Simulation summary

the gas-phase abstraction YCl3 + CH3 → YCl2 + CH3Cl by transition-state theory with Eckart tunneling on CCSD(T)//ωB97X-D3(BJ) (remark: not checked against measurements; a large T1 diagnostic; its basis overbinds saddles with such heavy atoms, so the barrier is probably too low) => log10 of the rate constant in cm³ molecule⁻¹ s⁻¹ (100 °C, high-pressure limit) -33.1, log10 of the rate constant in cm³ molecule⁻¹ s⁻¹ (200 °C, high-pressure limit) -28.5, log10 of the rate constant in cm³ molecule⁻¹ s⁻¹ (300 °C, high-pressure limit) -25.7, log10 of the rate constant in cm³ molecule⁻¹ s⁻¹ (400 °C, high-pressure limit) -23.7
the gas-phase protolysis Sb(N(CH3)2)3 + N2H4 → Sb(N(CH3)2)2(NH2NH) + HN(CH3)2 by transition-state theory with Eckart tunneling on PBE0-D3(BJ)//ωB97X-D3(BJ) (remark: the same calculation in ωB97M-V missed its lab check on rates; part of the path wasn't followed, so the barrier may be higher) => log10 of the rate constant in cm³ molecule⁻¹ s⁻¹ (100 °C, high-pressure limit) -22.6, log10 of the rate constant in cm³ molecule⁻¹ s⁻¹ (200 °C, high-pressure limit) -21.0, log10 of the rate constant in cm³ molecule⁻¹ s⁻¹ (300 °C, high-pressure limit) -19.9, log10 of the rate constant in cm³ molecule⁻¹ s⁻¹ (400 °C, high-pressure limit) -19.1
the gas-phase protolysis SiCl(CH3)3 + CH3C(O)OH → SiCl(CH3)2(OC(CH3)(O)) + CH4 by transition-state theory with Eckart tunneling on PBE0-D3(BJ)//ωB97X-D3(BJ) (remark: the same calculation in ωB97M-V missed its lab check on rates) => log10 of the rate constant in cm³ molecule⁻¹ s⁻¹ (100 °C, high-pressure limit) -34.6, log10 of the rate constant in cm³ molecule⁻¹ s⁻¹ (200 °C, high-pressure limit) -30.7, log10 of the rate constant in cm³ molecule⁻¹ s⁻¹ (300 °C, high-pressure limit) -28.0, log10 of the rate constant in cm³ molecule⁻¹ s⁻¹ (400 °C, high-pressure limit) -26.1
bimolecular gas-phase exchange SiF₄ + GeH₄ → SiHF₃ + GeH₃F by transition-state theory with Eckart tunneling on CCSD(T)//ωB97X-D3(BJ) (remark: not checked against measurements; its basis overbinds saddles with such heavy atoms, so the barrier is probably too low) => log10 of the rate constant in cm³ molecule⁻¹ s⁻¹ (100 °C, high-pressure limit) -41.9, log10 of the rate constant in cm³ molecule⁻¹ s⁻¹ (200 °C, high-pressure limit) -35.6, log10 of the rate constant in cm³ molecule⁻¹ s⁻¹ (300 °C, high-pressure limit) -31.4, log10 of the rate constant in cm³ molecule⁻¹ s⁻¹ (400 °C, high-pressure limit) -28.5
bimolecular gas-phase exchange GeH₃CH₃ + Al(CH₃)₃ → GeH₂(CH₃)₂ + AlH(CH₃)₂ by transition-state theory with Eckart tunneling on CCSD(T)//ωB97X-D3(BJ) (remark: not checked against measurements; its basis overbinds saddles with such heavy atoms, so the barrier is probably too low) => log10 of the rate constant in cm³ molecule⁻¹ s⁻¹ (100 °C, high-pressure limit) -30.0, log10 of the rate constant in cm³ molecule⁻¹ s⁻¹ (200 °C, high-pressure limit) -26.7, log10 of the rate constant in cm³ molecule⁻¹ s⁻¹ (300 °C, high-pressure limit) -24.6, log10 of the rate constant in cm³ molecule⁻¹ s⁻¹ (400 °C, high-pressure limit) -23.0
the gas-phase protolysis Ta(NH2)3Cl2 + NH3 → Ta(NH2)4Cl + HCl by transition-state theory with Eckart tunneling on PW6B95-D3(BJ)//ωB97X-D3(BJ) (remark: the same calculation in ωB97M-V missed its lab check on rates) => log10 of the rate constant in cm³ molecule⁻¹ s⁻¹ (100 °C, high-pressure limit) -20.4, log10 of the rate constant in cm³ molecule⁻¹ s⁻¹ (200 °C, high-pressure limit) -18.9, log10 of the rate constant in cm³ molecule⁻¹ s⁻¹ (300 °C, high-pressure limit) -17.9, log10 of the rate constant in cm³ molecule⁻¹ s⁻¹ (400 °C, high-pressure limit) -17.2
gas-phase oxidative addition of H₂O to Pt(CH₂CHCH₂)₂ to form PtH(CH₂CHCH₂)₂(OH) by transition-state theory with Eckart tunneling on ωB97M-V//ωB97X-D3(BJ) (remark: this method missed its lab check on rates; part of the path wasn't followed, so the barrier may be higher; may be far slower at low pressure) => log10 of the rate constant in cm³ molecule⁻¹ s⁻¹ (100 °C, high-pressure limit) -40.8, log10 of the rate constant in cm³ molecule⁻¹ s⁻¹ (200 °C, high-pressure limit) -34.8, log10 of the rate constant in cm³ molecule⁻¹ s⁻¹ (300 °C, high-pressure limit) -30.9, log10 of the rate constant in cm³ molecule⁻¹ s⁻¹ (400 °C, high-pressure limit) -28.1
protolysis WOF₄ + (CH₃)₂NNH₂ → WO(CH₃N(CH₃)NH)F₃ + HF (gas phase) by transition-state theory with Eckart tunneling on PBE0-D3(BJ)//ωB97X-D3(BJ) (remark: the same calculation in ωB97M-V missed its lab check on rates; overstated, as the saddle lies below the reactants) => log10 of the rate constant in cm³ molecule⁻¹ s⁻¹ (100 °C, high-pressure limit) -13.6, log10 of the rate constant in cm³ molecule⁻¹ s⁻¹ (200 °C, high-pressure limit) -14.0, log10 of the rate constant in cm³ molecule⁻¹ s⁻¹ (300 °C, high-pressure limit) -14.2, log10 of the rate constant in cm³ molecule⁻¹ s⁻¹ (400 °C, high-pressure limit) -14.4
conversion of Ir(acac)(CO)₂ to IrH(acac)(SH)(CO)₂ by vapor-phase oxidative addition of H₂S, acac: acetylacetonate by transition-state theory with Eckart tunneling on ωB97M-V//ωB97X-D3(BJ) (remark: this method missed its lab check on rates; may be far slower at low pressure) => log10 of the rate constant in cm³ molecule⁻¹ s⁻¹ (100 °C, high-pressure limit) -25.3, log10 of the rate constant in cm³ molecule⁻¹ s⁻¹ (200 °C, high-pressure limit) -22.8, log10 of the rate constant in cm³ molecule⁻¹ s⁻¹ (300 °C, high-pressure limit) -21.0, log10 of the rate constant in cm³ molecule⁻¹ s⁻¹ (400 °C, high-pressure limit) -19.8
the gas-phase ligand exchange SnH2Cl2 + SiH4 → SnH3Cl + SiH3Cl by transition-state theory with Eckart tunneling on PW6B95-D3(BJ)//ωB97X-D3(BJ) (remark: not checked against measurements) => log10 of the rate constant in cm³ molecule⁻¹ s⁻¹ (100 °C, high-pressure limit) -31.1, log10 of the rate constant in cm³ molecule⁻¹ s⁻¹ (200 °C, high-pressure limit) -27.2, log10 of the rate constant in cm³ molecule⁻¹ s⁻¹ (300 °C, high-pressure limit) -24.7, log10 of the rate constant in cm³ molecule⁻¹ s⁻¹ (400 °C, high-pressure limit) -22.9
gas-phase formation of Ta(CH₃O)₃Br₂ and HBr from Ta(CH₃O)₂Br₃ and CH₃OH by protonolysis by transition-state theory with Eckart tunneling on PBE0-D3(BJ)//ωB97X-D3(BJ) (remark: the same calculation in ωB97M-V missed its lab check on rates) => log10 of the rate constant in cm³ molecule⁻¹ s⁻¹ (100 °C, high-pressure limit) -14.8, log10 of the rate constant in cm³ molecule⁻¹ s⁻¹ (200 °C, high-pressure limit) -14.8, log10 of the rate constant in cm³ molecule⁻¹ s⁻¹ (300 °C, high-pressure limit) -14.7, log10 of the rate constant in cm³ molecule⁻¹ s⁻¹ (400 °C, high-pressure limit) -14.6
bimolecular gas-phase exchange GeCl₃CH₂CH₃ + Zn(C₂H₅)₂ → GeCl₂(CH₂CH₃)₂ + Zn(C₂H₅)Cl by transition-state theory with Eckart tunneling on PBE0-D3(BJ)//ωB97X-D3(BJ) (remark: not checked against measurements) => log10 of the rate constant in cm³ molecule⁻¹ s⁻¹ (100 °C, high-pressure limit) -25.7, log10 of the rate constant in cm³ molecule⁻¹ s⁻¹ (200 °C, high-pressure limit) -23.8, log10 of the rate constant in cm³ molecule⁻¹ s⁻¹ (300 °C, high-pressure limit) -22.5, log10 of the rate constant in cm³ molecule⁻¹ s⁻¹ (400 °C, high-pressure limit) -21.6
gas-phase formation of W(CH₃)₄Cl₂ and CH₄ from W(CH₃)₅Cl and HCl by protonolysis by transition-state theory with Eckart tunneling on PBE0-D3(BJ)//ωB97X-D3(BJ) (remark: the same calculation in ωB97M-V missed its lab check on rates) => log10 of the rate constant in cm³ molecule⁻¹ s⁻¹ (100 °C, high-pressure limit) -19.7, log10 of the rate constant in cm³ molecule⁻¹ s⁻¹ (200 °C, high-pressure limit) -18.6, log10 of the rate constant in cm³ molecule⁻¹ s⁻¹ (300 °C, high-pressure limit) -17.8, log10 of the rate constant in cm³ molecule⁻¹ s⁻¹ (400 °C, high-pressure limit) -17.2
the gas-phase protolysis IrCl(CO)3 + H2O2 → Ir(OOH)(CO)3 + HCl by transition-state theory with Eckart tunneling on CCSD(T)//ωB97X-D3(BJ) (remark: the same calculation in ωB97M-V missed its lab check on rates; its basis overbinds saddles with such heavy atoms, so the barrier is probably too low) => log10 of the rate constant in cm³ molecule⁻¹ s⁻¹ (100 °C, high-pressure limit) -23.3, log10 of the rate constant in cm³ molecule⁻¹ s⁻¹ (200 °C, high-pressure limit) -21.5, log10 of the rate constant in cm³ molecule⁻¹ s⁻¹ (300 °C, high-pressure limit) -20.3, log10 of the rate constant in cm³ molecule⁻¹ s⁻¹ (400 °C, high-pressure limit) -19.5
the gas-phase ligand exchange GeH2(CH3)2 + Al(CH3)3 → GeH(CH3)3 + AlH(CH3)2 by transition-state theory with Eckart tunneling on PBE0-D3(BJ)//ωB97X-D3(BJ) (remark: not checked against measurements) => log10 of the rate constant in cm³ molecule⁻¹ s⁻¹ (100 °C, high-pressure limit) -27.2, log10 of the rate constant in cm³ molecule⁻¹ s⁻¹ (200 °C, high-pressure limit) -24.6, log10 of the rate constant in cm³ molecule⁻¹ s⁻¹ (300 °C, high-pressure limit) -22.9, log10 of the rate constant in cm³ molecule⁻¹ s⁻¹ (400 °C, high-pressure limit) -21.7
gas-phase abstraction Pt(CH3)2(cod) + Br → Pt(cyclo[CH2CH2CHCHCH2CHCHCH])(CH3)2 + HBr, cod: 1,5-cyclooctadiene by transition-state theory with Eckart tunneling on PBE0-D3(BJ)//ωB97X-D3(BJ) (remark: not checked against measurements) => log10 of the rate constant in cm³ molecule⁻¹ s⁻¹ (100 °C, high-pressure limit) -9.6, log10 of the rate constant in cm³ molecule⁻¹ s⁻¹ (200 °C, high-pressure limit) -9.8, log10 of the rate constant in cm³ molecule⁻¹ s⁻¹ (300 °C, high-pressure limit) -10.0, log10 of the rate constant in cm³ molecule⁻¹ s⁻¹ (400 °C, high-pressure limit) -10.1
the gas-phase protolysis AlH(CH3)(NH2) + NH3 → AlH(NH2)2 + CH4 by transition-state theory with Eckart tunneling on ωB97M-V//ωB97X-D3(BJ) (remark: this method missed its lab check on rates) => log10 of the rate constant in cm³ molecule⁻¹ s⁻¹ (100 °C, high-pressure limit) -18.6, log10 of the rate constant in cm³ molecule⁻¹ s⁻¹ (200 °C, high-pressure limit) -17.5, log10 of the rate constant in cm³ molecule⁻¹ s⁻¹ (300 °C, high-pressure limit) -16.7, log10 of the rate constant in cm³ molecule⁻¹ s⁻¹ (400 °C, high-pressure limit) -16.1
gas-phase formation of MoO₂(CH₃S)Cl and HCl from MoO₂Cl₂ and CH₃SH by protonolysis by transition-state theory with Eckart tunneling on r2SCAN-D4//ωB97X-D3(BJ) (remark: the same calculation in ωB97M-V missed its lab check on rates) => log10 of the rate constant in cm³ molecule⁻¹ s⁻¹ (100 °C, high-pressure limit) -20.6, log10 of the rate constant in cm³ molecule⁻¹ s⁻¹ (200 °C, high-pressure limit) -19.3, log10 of the rate constant in cm³ molecule⁻¹ s⁻¹ (300 °C, high-pressure limit) -18.4, log10 of the rate constant in cm³ molecule⁻¹ s⁻¹ (400 °C, high-pressure limit) -17.8
gas-phase silyl group transfer between RuCl₄ and SiH₂Cl₂ producing Ru(SiHCl₂)Cl₃ and HCl by transition-state theory with Eckart tunneling on ωB97M-V//ωB97X-D3(BJ) (remark: not checked against measurements; a ground state's spin is unsure; part of the path wasn't followed, so the barrier may be higher; needs a change of spin, so may be far slower; a path in another spin may be far faster) => log10 of the rate constant in cm³ molecule⁻¹ s⁻¹ (100 °C, singlet path, high-pressure limit) -26.7, log10 of the rate constant in cm³ molecule⁻¹ s⁻¹ (200 °C, singlet path, high-pressure limit) -24.1, log10 of the rate constant in cm³ molecule⁻¹ s⁻¹ (300 °C, singlet path, high-pressure limit) -22.3, log10 of the rate constant in cm³ molecule⁻¹ s⁻¹ (400 °C, singlet path, high-pressure limit) -21.0
gas-phase formation of Al(CH₃)BrCl and CH₄ from Al(CH₃)₂Cl and HBr by protonolysis by transition-state theory with Eckart tunneling on r2SCAN-D4//ωB97X-D3(BJ) (remark: the same calculation in ωB97M-V missed its lab check on rates) => log10 of the rate constant in cm³ molecule⁻¹ s⁻¹ (100 °C, high-pressure limit) -12.2, log10 of the rate constant in cm³ molecule⁻¹ s⁻¹ (200 °C, high-pressure limit) -12.3, log10 of the rate constant in cm³ molecule⁻¹ s⁻¹ (300 °C, high-pressure limit) -12.4, log10 of the rate constant in cm³ molecule⁻¹ s⁻¹ (400 °C, high-pressure limit) -12.4
the gas-phase ligand exchange TiHCl3 + SiH4 → TiH2Cl2 + SiH3Cl by transition-state theory with Eckart tunneling on ωB97M-V//ωB97X-D3(BJ) (remark: not checked against measurements) => log10 of the rate constant in cm³ molecule⁻¹ s⁻¹ (100 °C, high-pressure limit) -27.7, log10 of the rate constant in cm³ molecule⁻¹ s⁻¹ (200 °C, high-pressure limit) -24.7, log10 of the rate constant in cm³ molecule⁻¹ s⁻¹ (300 °C, high-pressure limit) -22.7, log10 of the rate constant in cm³ molecule⁻¹ s⁻¹ (400 °C, high-pressure limit) -21.3
the gas-phase protolysis Cu(iPr-amd) + (CH3)3CNH2 → Cu((CH3)3CNH) + HiPr-amd, HiPr-amd: N,N'-diisopropylacetamidine, iPr-amd: N,N'-diisopropylacetamidinate by transition-state theory with Eckart tunneling on PBE0-D3(BJ)//ωB97X-D3(BJ) (remark: the same calculation in ωB97M-V missed its lab check on rates; in ωB97M-V at 300 °C it's limited by the products' separation, so only an upper bound; overstated, as the saddle lies below the reactants; the pair may be trapped as a complex) => log10 of the rate constant in cm³ molecule⁻¹ s⁻¹ (100 °C, high-pressure limit) -17.7, log10 of the rate constant in cm³ molecule⁻¹ s⁻¹ (200 °C, high-pressure limit) -15.8, log10 of the rate constant in cm³ molecule⁻¹ s⁻¹ (300 °C, high-pressure limit) -14.5, log10 of the rate constant in cm³ molecule⁻¹ s⁻¹ (400 °C, high-pressure limit) -13.6
gas-phase silyl group transfer between MoO₂I₂ and SiH₂Cl₂ producing MoO₂(SiHCl₂)I and HI by transition-state theory with Eckart tunneling on CCSD(T)//ωB97X-D3(BJ) (remark: not checked against measurements; its basis overbinds saddles with such heavy atoms, so the barrier is probably too low) => log10 of the rate constant in cm³ molecule⁻¹ s⁻¹ (100 °C, high-pressure limit) -37.1, log10 of the rate constant in cm³ molecule⁻¹ s⁻¹ (200 °C, high-pressure limit) -32.4, log10 of the rate constant in cm³ molecule⁻¹ s⁻¹ (300 °C, high-pressure limit) -29.3, log10 of the rate constant in cm³ molecule⁻¹ s⁻¹ (400 °C, high-pressure limit) -27.1
gas-phase protonolysis SiCl(CH₃)₂(N(CH₃)₂) + HCl → SiCl₂(CH₃)(N(CH₃)₂) + CH₄ by transition-state theory with Eckart tunneling on CCSD(T)//ωB97X-D3(BJ) (remark: the same calculation in ωB97M-V missed its lab check on rates) => log10 of the rate constant in cm³ molecule⁻¹ s⁻¹ (100 °C, high-pressure limit) -37.0, log10 of the rate constant in cm³ molecule⁻¹ s⁻¹ (200 °C, high-pressure limit) -32.1, log10 of the rate constant in cm³ molecule⁻¹ s⁻¹ (300 °C, high-pressure limit) -28.8, log10 of the rate constant in cm³ molecule⁻¹ s⁻¹ (400 °C, high-pressure limit) -26.5